DFT results

Al2Ti2O7 (space group C2/c); HSE12; theoretical E_g^dir 5.966 eV
rhombohedral HgBiP (space group R3m); LDA; average volume per atom 25 Å³/atom
tetragonal MnFeZrGe2 (space group I-4m2), +3% biaxial strain in the (110) plane; r²SCAN; net magnetization 1.1 μ_B/atom
ZnCl2 (space group R-3m); optB88-vdW; shear modulus (VRH average) 12.13 GPa; VRH Young's modulus 31.62 GPa; C11 78.32 GPa; C12 24.31 GPa; C13 9.98 GPa